| formula | space group | theory | DOS near E_F (about ±0.4 eV) [states/eV per atom] |
|---|---|---|---|
| LuGa3 | Pm-3m | LDA | 0.360 |